{"compound": "NaLi2CuBr4", "space_group": "I-42m", "method": "r2SCAN with spin–orbit coupling", "r2SCAN band gap with spin-orbit coupling [eV]": 2.70}
{"compound": "BaYAuS3", "space_group": "Cmcm", "method": "r2SCAN with spin–orbit coupling", "r2SCAN band gap with spin-orbit coupling [eV]": 1.93}
{"compound": "NaMgF3", "space_group": "Pm-3m", "method": "r2SCAN with spin–orbit coupling", "r2SCAN band gap with spin-orbit coupling [eV]": 7.06}
{"compound": "Na3OsN3", "space_group": "Cmcm", "method": "r2SCAN with spin–orbit coupling", "r2SCAN band gap with spin-orbit coupling [eV]": 2.26}
{"compound": "V2MoO8", "space_group": "C2/m", "method": "r2SCAN with spin–orbit coupling", "r2SCAN band gap with spin-orbit coupling [eV]": 0.11}
{"compound": "RbAgZrSe3", "space_group": "P2_1/m", "method": "r2SCAN with spin–orbit coupling", "r2SCAN band gap with spin-orbit coupling [eV]": 0.75}
{"compound": "Tl4HgBr6", "space_group": "P4/mnc", "method": "r2SCAN with spin–orbit coupling", "r2SCAN band gap with spin-orbit coupling [eV]": 1.94}
{"compound": "C8H16N4S2", "space_group": "C2/c", "method": "r2SCAN with spin–orbit coupling", "r2SCAN band gap with spin-orbit coupling [eV]": 1.70}
{"compound": "K2PbO3", "space_group": "Cmc21", "method": "r2SCAN with spin–orbit coupling", "r2SCAN band gap with spin-orbit coupling [eV]": 1.85}
{"compound": "C7H10S2", "space_group": "Fdd2", "method": "r2SCAN with spin–orbit coupling", "r2SCAN band gap with spin-orbit coupling [eV]": 3.73}
{"compound": "C14H8S4", "space_group": "Cc", "method": "r2SCAN with spin–orbit coupling", "r2SCAN band gap with spin-orbit coupling [eV]": 2.07}
{"compound": "NaBa2NpO6", "space_group": "Fm-3m", "method": "r2SCAN with spin–orbit coupling", "r2SCAN band gap with spin-orbit coupling [eV]": 1.00}